DFT results

With PBEsol+D3, we obtain for AgZnTe2 in I-42d, tetragonal a theoretical band gap of 0.00 eV.